Calculations on the reaction HfCp(NMe2)3 → C11H22HfN3* + H* (by C-H scission; HfCp(NMe2)3 = (cyclopentadienyl)tris(dimethylamido)hafnium) at a full inhibitor layer of 3-hexyne (bound by hexyne → C6H9* + ½ H2; 2.7 per nm²) on clean Cu(111) (surface cell area 1.48 nm²) with r2SCAN+rVV10 (remark: an unconfirmed saddle; the inhibitors move aside, over an unknown barrier) yield a TS bond length of the reacting C–H pair of 2.12 angstrom, a TS bond length of the reacting H–Cu pair of 1.70 angstrom and a TS bond length of the reacting C–Cu pair of 3.05 angstrom. With r2SCAN+rVV10, we obtain for the reaction Al(Me2amd)* + 2 F* → AlF2(Me2amd)(g) (Me2amd = N,N'-dimethylacetamidinate) at the added Al atom (originally bonded to 5 F) on α-AlF3(01-12) carrying one AlF3 adspecies (1.92 nm² supercell) (remark: not checked against measurements; a state may be metastable) an energy to desorb the etch product of 3.08 eV. With harmonic transition-state theory on optB88-vdW//rev-vdW-DF2, we obtain for the loss of one H atom from adsorbed AlH(CH3)Cl to the Al/Rh-terminated RhAl(110) surface, leaving Al(CH3)Cl* and H* (remark: the same calculation in rev-vdW-DF2 missed its lab check on barriers) a log10 of the rate constant of the forward reaction in s⁻¹ at 200 °C of 12.8, a log10 of the rate constant of the forward reaction in s⁻¹ at 300 °C of 12.9, a log10 of the rate constant of the forward reaction in s⁻¹ at 400 °C of 13.0, a log10 kb (s⁻¹ per site, unit coverages) at 300 °C of 12.9 and a log10 of the reactive sticking coefficient at 300 °C of 0.0. With RPBE-D3//r2SCAN+rVV10, we obtain for SiCl4 on an a-Si3N4 slab with 4.3 F and 4.3 NH groups per nm² (molecular adsorption, coverage 0.86 nm⁻²) (remark: not checked against measurements; one small patch, and a learned potential made the glass; the surface is metastable, as it has a lower form) an adsorption energy, negative when adsorption is favourable of -0.45 eV. Calculations on an In atom (neighbours O at 2.04, 2.06, 2.08 and 2.14 Å; nearest metal Ga at 2.87 Å; 2.43 Å from the defect) at an O vacancy (charge +2; the missing O was bonded to 2 In and 1 Ga; nearest metals Ga at 1.9 Å, In at 2.4 Å, In at 2.6 Å, Ga at 3.5 Å and Ga at 3.5 Å) in a-InGaZnO4 obtained at a quenching rate of 270 K ps⁻¹ with HSE06 ΔSCF on r2SCAN geometries (remark: not checked against measurements; a learned potential made the glass; without the cell's charged background, about 0.2 eV higher per unit of positive charge) yield an In 3d core-level binding energy shift relative to the In average in the defect-free film of 0.45 eV. Calculations on the aqueous cleavage of the Si-O bond of Si(C2H5)(OH)2-OSiH3 (a cluster model of a low-k film or a silane's monolayer) by F⁻ (3 further explicit waters, etchant at 1 mol/L, associative path) with PBE0-D3(BJ)/SMD//B3LYP-D4 (remark: this method missed its lab check) yield a Gibbs free energy barrier at 25 °C (largest rise from the reactants or any preceding minimum) of 72.3 kJ/mol and a log10(k_Eyring/s⁻¹) per bond at 25 °C with 1 mol/L etchant of 0.1. With detailed balance with unit sticking on optB88-vdW//rev-vdW-DF2, we obtain for MoOCl3 adsorbed on Si-terminated t-MoSi2(112) (remark: the same calculation in rev-vdW-DF2 missed its lab check on binding energies; some starts fell apart, so it may be short-lived) a log10 k_des (s⁻¹) at 200 °C of -12.7, a log10 k_des (s⁻¹) at 300 °C of -7.1 and a log10 k_des (s⁻¹) at 400 °C of -3.3. With r2SCAN (VASP), we obtain for interstitial B at the intrinsic stacking fault on (111) in Ru (Fm-3m) (remark: not checked against measurements) a defect–fault interaction energy at the energetically preferred fault site, negative if attractive of 0.931 eV and an E_seg at the most stable site near the fault, negative for binding of 0.082 eV. Calculations on dicarbonyl(cyclopentadienyl)(ethyl)ruthenium adsorbed on clean Mo(110) (surface cell area 1.12 nm²) with transition-state theory on r2SCAN+rVV10 yield an Arrhenius activation energy for molecular desorption (250 °C) of 4.35 eV, a log10(A_des / s⁻¹) for molecular desorption at 250 °C of 20.6, a lg(k_des/s⁻¹), molecular desorption, T = 150 °C of -31.2, a lg(k_des/s⁻¹), molecular desorption, T = 250 °C of -21.3, a lg(k_des/s⁻¹), molecular desorption, T = 350 °C of -14.6 and a lg(k_des/s⁻¹), molecular desorption, T = 450 °C of -9.8. Calculations on an O atom (bonded to 1 In, 1 Ga and 1 Zn at 1.86 to 2.24 Å) in amorphous 1:2:1 indium-gallium-zinc oxide (sample 3, generated by quenching, no defect introduced) with r2SCAN with semicore states (remark: such values missed their lab check; a learned potential made the glass) yield a ¹⁷O NMR quadrupolar coupling parameter C_Q of 4.96 MHz. With B2GP-PLYP-D3(BJ)//ωB97X-D3(BJ), we obtain for the H⁻ + B(OH)⁺ ion-pair channel of gas-phase BH(OH) under electron impact (remark: not checked against measurements) a reaction threshold energy from thermochemistry at 0 K of 11.41 eV. Calculations on the 14 O atoms (those within 4 Å of the defect) at an O vacancy holding one H (charge -1; as H on metal; the missing O was bonded to 2 In and 2 Zn; nearest metals Zn at 1.6 Å, In at 1.9 Å, Zn at 2.3 Å, In at 2.8 Å and Zn at 3.5 Å) in amorphous 1:1:2 indium-gallium-zinc oxide with DFT (r2SCAN) (remark: not checked against measurements; a learned potential made the glass; metals trap two of the electrons, and in HSE06 such forms are almost never as stable as charge +1; without the cell's charged background, about 0.2 eV higher per unit of positive charge) yield an initial-state contribution to the mean oxygen 1s binding-energy shift from the same atoms in the absence of the defect of 0.03 eV. Calculations on Ta on Mo's site beside an adatom of H in free-standing monolayer 2H-MoS2 with hybrid DFT (HSE06) (remark: the same atoms are lower as another defect; such sites, shapes and spins missed their lab check) yield a M_tot (spin only, q = -1) of 1 μB, a nearest-neighbour Ta–S distance in charge state -1 of 2.43 angstrom, a Ta Bader charge, charge state -1 of 1.87 e, a nearest-neighbour H–S distance in charge state -1 of 1.38 angstrom, a H height above the top atomic layer in charge state -1 of 1.09 angstrom and a H Bader charge, charge state -1 of 0.02 e. With HSE06 on r2SCAN geometries, we obtain for an O atom (bonded to 2 In, 1 Ga and 1 Zn at 1.87 to 2.37 Å) in amorphous 2:2:1 indium-gallium-zinc oxide (sample 8, generated by quenching, no defect introduced) (remark: such values missed their lab check; a learned potential made the glass) a ¹⁷O NMR quadrupolar coupling parameter C_Q of 1.47 MHz. Calculations on Rh replacing W at the peak of the γ-surface path for a 1/2[11-1] displacement on (112) in W (wolfram) (Im-3m) with PBEsol on r2SCAN geometries (remark: not checked against measurements) yield a ΔE_seg (site adjacent to the fault plane, nearest position, negative = segregation favored) of -1.224 eV. Calculations on the gas-phase dissociation AlF3(PMe3)⁺ (in loosely held pieces) → AlF2(PMe3)⁺ + F with ωB97M-V//ωB97X-D3(BJ) (remark: not checked against measurements) yield a fragmentation energy at 0 K of 3.59 eV. Calculations on polar orthorhombic (Pca21) HfO2 with B on 6.25% of the cation sites and compensating vacancies on 1.56% of the O sites (stress-free, one quasi-random Hf30B2O63 cell) with DFT (PBEsol) yield a ⟨ε^S⟩, static relative permittivity of 21.9, a static relative permittivity εr along the long axis a at constant strain of 19.3, an ε22^S (static) of 23.2 and a static dielectric constant parallel to the polarization axis c at constant strain of 23.2. Calculations on the layered Ruddlesden-Popper perovskite Sr3Hf2O7 (stress-free, space group Cmc21, the ideal Ruddlesden-Popper cell's axes a ≤ b, single domain at 0 K and fixed strain) with DFT-LDA (remark: not checked against measurements) yield an εr along b between E = −1 and +1 MV/cm of 26.3, an electric-field-induced polarisation at 1 MV/cm along the stiffer of +b and −b of 2.22 μC cm⁻², a stored energy density at 1 MV/cm along the b axis for the stiffer field polarity of 1.11 J/cm³, a b-axis polarisation at 1 MV/cm relative to zero field (softer sense) of 2.26 μC cm⁻² and a charged energy density for a b-axis field of 1 MV/cm with the dielectrically softer polarity of 1.13 J/cm³. Calculations on the aqueous [Sn(C3H2O4)(OH)2(H2O)2] complex (octahedral, singlet, ligand bound by 2 carboxyl O; ligand, in any protonation state: malonate) with ωB97M-V/SMD//B3LYP-D4 with no outer waters yield a highest occupied orbital eigenvalue εH of -10.279 eV, an E(LUMO) (may correspond to a diffuse state) of 0.169 eV, a ΔE_solv (continuum model) of -228.0 kJ/mol and a molecular dipole moment of 18.04 D. Calculations on cleavage of bromine from surface-bound AlBrCl2, with AlCl2 and Br both staying adsorbed, on Al3Ta(110) terminated by aluminum with RPBE//rev-vdW-DF2 (remark: this method puts whole depositions too far uphill) yield an energy of reaction with all species adsorbed separately of 0.30 eV. With HSE06 on r2SCAN geometries, we obtain for an O atom (bonded to 2 Ga and 1 Zn; 3.10 Å from the defect) at an O vacancy (charge +2; the missing O was bonded to 1 In, 1 Ga and 2 Zn; nearest metals In at 2.4 Å, Zn at 2.5 Å, Zn at 2.8 Å, Ga at 3.0 Å and Ga at 3.3 Å) in amorphous In-Ga-Zn oxide (In:Ga:Zn = 1:3:2) (remark: such values missed their lab check; a learned potential made the glass) a ¹⁷O NMR quadrupolar coupling parameter C_Q of 5.14 MHz. With LAK on r2SCAN geometries, we obtain for a Ga atom (bonded to 4 O; 3.11 Å from the defect) at an O vacancy holding one H (charge +1; as H on metal; the missing O was bonded to 2 Ga and 1 Zn; nearest metals Ga at 1.8 Å, Zn at 2.2 Å, Ga at 2.8 Å, Ga at 3.1 Å and Ga at 3.3 Å) in amorphous Ga-Zn-O with Ga:Zn = 2:1 (remark: such values missed their lab check; a learned potential made the glass) a C_Q(⁷¹Ga) of -7.9 MHz. With DFT (r2SCAN), we obtain for an As dangling bond (backed by one As, one Ga and one In) with added Cl near the interface of Al2O3 on As-terminated In0.5Ga0.5As(001) (0.9 Å into the In0.5Ga0.5As from interface 1, the upper As-terminated (001) face of In0.5Ga0.5As against Al2O3) (remark: one site in one model; shallow levels aren't counted; a lower structure may be missing; the passivant doesn't stay bonded at the defect; the defect moves or rebonds away from this site) a stable charge state at the VBM of In0.5Ga0.5As of -1 e and a stable charge state for the Fermi level at the In0.5Ga0.5As conduction band minimum of -2 e. With DLPNO-CCSD(T)/CBS//B3LYP-D4 plus ωB97M-V/SMD solvation, we obtain for the aqueous cleavage of the Si-As bond of SiH2(OH)-AsH2 (a cluster model of arsenic-doped silicon) by HF2⁻ (3 further explicit waters, etchant at 1 mol/L, associative path) (remark: this method missed its lab check) a Gibbs free energy barrier at 25 °C (largest rise from the reactants or any preceding minimum) of 49.9 kJ/mol and a log10(k_Eyring/s⁻¹) per bond at 25 °C with 1 mol/L etchant of 4.1. Calculations on a shorted capacitor of wurtzite Al0.67Sc0.33N (0001) between Ti-ended TiN(111) electrodes (8 cation planes thick, ordered alloy with zigzag chains of the rarer cation, rock-salt TiN strained to fit the film, abrupt single-domain model, planes counted from the interface that the polarization points away from) with r2SCAN+rVV10 (remark: not checked against measurements; the electrode is strained by up to 5.6%) yield an out-of-plane polar cation–anion displacement δz in cation plane 7 of 0.53 angstrom and an out-of-plane polar cation–anion displacement δz in cation plane 8 of 0.56 angstrom. Calculations on the gas-phase ion-pair formation e⁻ + SiBr(OMe) → Si(OMe)⁺ + Br⁻ + e⁻ with ωB97M-V//ωB97X-D3(BJ) (remark: not checked against measurements) yield a reaction threshold energy from thermochemistry at 0 K of 6.77 eV. With rev-vdW-DF2, we obtain for SiCl2 adsorbed at the Si-terminated (011) face of MnP-structured RhSi, with axes b < a < c a ZPE change on adsorption of 0.05 eV, an adsorbate net charge from Bader charge analysis of 0.30 e, an adsorbate-induced work function change, one adsorbate per 1.58 nm² of 0.15 eV and a top harmonic vibrational frequency of the adsorbed species of 511 cm-1. With RPBE, we obtain for the fcc Rh(111)/N/fcc Rh(111) junction with 7.1 N atoms per nm² (bottom to top, close-packed rows parallel, leads twinned) (remark: the same calculation in r2SCAN missed its lab check; an idealized interface) a minimum work of separation of 1.64 J m-2. With HSE06 ΔSCF on r2SCAN+rVV10 geometries, we obtain for an N atom (in C6H19N3OTa; bonded to 2 C and Ta; N-C 1.45 to 1.46 Å, N-Ta 2.00 Å) of the adsorbed product of the step O-Ta(NMe2)4* + H2O → O-Ta(NMe2)3(OH)* + HNMe2 (earlier: Ta(NMe2)5 binds at O-H and loses NMe2 as HNMe2) on (101) face of alpha-cristobalite SiO2 carrying 4.9 hydroxyls per square nanometre as single silanols (surface concentration Γ = 0.61 nm⁻²) (remark: not checked against measurements; the product may have lower forms) a core-level N 1s binding-energy shift (relative to N bonded to 2 C and Ta in gaseous Ta(NMe2)5, the mean over its unlike such atoms) of 0.75 eV. Calculations on the H⁻ + SiFBr2⁺ ion-pair channel of gas-phase SiHFBr2 under electron impact with r2SCAN-D4//ωB97X-D3(BJ) (remark: not checked against measurements) yield a reaction threshold energy from thermochemistry at 0 K of 11.03 eV. Calculations on a Zn atom (bonded to 4 O; 3.57 Å from the defect) at an O vacancy (charge +2; the missing O was bonded to 3 Ga; nearest metals Ga at 2.3 Å, Ga at 2.3 Å, Ga at 2.6 Å, Ga at 2.8 Å and Ga at 3.5 Å) in amorphous Ga-Zn oxide (Ga:Zn = 5:1) with LAK on r2SCAN geometries (remark: such values missed their lab check; a learned potential made the glass) yield a ⁶⁷Zn quadrupolar coupling constant C_Q of -30.5 MHz. Calculations on the N_O defect in a-In-Ga-Zn-O with a cation ratio of In:Ga:Zn = 5:1:3 (on O site, pre-defect bond distances 2.10 Å to Zn and 2.10/2.12/2.33 Å to In) with DD-PBE0 (remark: a learned potential made the glass; not checked against measurements, and a related check on crystals missed; one site in one model) yield an O vacancy filling energy relative to ½N2 (q = 0 empty, q = -1 filled, EF at the CBM, negative if exothermic) of 0.51 eV and an O vacancy filling energy relative to ½N2 (q = +2 empty, q = -1 filled, EF at the CBM, negative if exothermic) of 0.29 eV.